DFT results

crystal & space group & case & theory & DOS near EF (about ±0.4 eV) [states/eV per atom] \\
\hline
Te4Zr5 & I4/m & Sb on the Zr site (12-fold site), 1 in every 15 substituted & r2SCAN+SOC & 0.556 \\
AsLuPt & P63/mmc & - & optB88-vdW & 0.265 \\
Ag7In & Fm-3m & Al on the In site, 1 in every 4 substituted & HSE06 & 0.202 \\
HfNiPtZn & F-43m & - & HSE06 & 0.449 \\
NiPdSnZr & F-43m & - & PBEsol & 0.511 \\
Ga5YZn & P4/mmm & - & LDA & 0.348 \\
HfOZr & Cmmm & - & MS-B86bl & 0.499 \\
ordered Sn0.5Ge0.1875Si0.3125 & Pm & - & r²SCAN & 0.090 \\